Computed values

compound, symmetry, functional, remark, Γ-point LO phonon wavenumber [cm⁻¹]
rutile SnO2, P42/mnm, r2SCAN+rVV10, the highest of several in any direction, 753
TbPO4, I41/amd, HSEsol, the highest of several in any direction, 1216
monoclinic KLuW2O8, -, revPBE, the highest of several in any direction, 899
CdCl2, R-3m, HSEsol, the highest of several in any direction, 238